DFT results

Q: What does transition-state theory on RPBE//r²SCAN+rVV10 give for the reaction SiH2CH3* → SiH* + CH4(g) (elimination from an adsorbed fragment; the group's CH3 leaves with one of its own H atoms) at two bonded surface atoms (Ge-SiH2CH3 and Ge-H) on otherwise H-covered Si(110) (1.25 nm² cell) (remark: not checked against measurements)?
A: The lg(k/s⁻¹), path start → TS, at 400 °C is -5.8, the lg(k/s⁻¹), path start → TS, at 600 °C is -1.3, the lg(k/s⁻¹), path start → TS, at 800 °C is 1.5 and the lg(k/s⁻¹), path start → TS, at 1000 °C is 3.4.

Q: What does transition-state theory on RPBE//r²SCAN+rVV10 give for the etch step (*Si)GeF3 + *Si-F → *Si + *Si + GeF4(g) (GeF4 leaving, with a neighbour's F; once the site has reacted with 2 F2; Ge in place of the reacting Si atom) on Si(100) 2×1 with both atoms of every dimer bearing one F (1.18 nm² supercell) (remark: r2SCAN+rVV10 missed its lab check on barriers)?
A: The log10(k/s⁻¹) for barrier crossing at 25 °C is -19.0, the log10(k/s⁻¹) for barrier crossing at 250 °C is -4.9 and the log10(k/s⁻¹) for barrier crossing at 600 °C is 2.5.

Q: What does transition-state theory on rev-vdW-DF2//r²SCAN+rVV10 give for the reaction O-Hf(NEt2)3* → O-Hf(NEt2)(NEtCHMe)* + HNEt2 (hydrogen transfer between ligands; following O-H* + Hf(NEt2)4 → O-Hf(NEt2)3* + HNEt2; the grafted Hf is bonded to one O and one OH of the surface) on hydroxylated (101) surface of α-cristobalite SiO2, 4.9 OH nm⁻², all single silanols (1.63 nm² supercell) (remark: not checked against measurements; the products lie above the transition state)?
A: The log10(k/s⁻¹) at 100 °C is -5.3, the log10(k/s⁻¹) at 200 °C is -1.4, the log10(k/s⁻¹) at 300 °C is 1.1 and the log10(k/s⁻¹) at 400 °C is 2.9.